Simulation summary

Q: What does PBEsol+D3 give for the point defect $\mathrm{Cu_{Zn}}$ (site 1 of 2) in Zn$_2$CdTe$_3$ (P3m1) (1 in every 8 substituted) (remark: doubtful: it includes the strain energy of another functional's geometry)?
A: The energy of substitution is 1.12 eV.